Compound  Symmetry  Functional  Compression modulus [GPa]
monoclinic WNbMn2CsSi8O24  P2  r²SCAN  49